Simulation summary

Q: What does r²SCAN+rVV10 give for KSr2Cd2Sb3 (Pnma, No. 62)?
A: The pressure derivative of the band gap is -11.9 meV/GPa, the theoretical band gap volume deformation potential is 0.42 eV, the theoretical derivative of the smallest direct gap with respect to ln V is 0.42 eV and the bulk modulus −V(∂P/∂V) is 35.2 GPa.